Simulation summary

formula	system	method	remark	stable charge with the Fermi level at the VBM of amorphous In2O3 [e]	stable charge with the Fermi level at the CBM of amorphous In2O3 [e]
O vacancy with Mg in place of Hf beside it near the interface of amorphous HfO2 on amorphous In2O3	a-HfO₂ side of interface 1, d = 0.0 Å	DFT (r2SCAN)	one site in one model; shallow levels aren't counted	2	0.00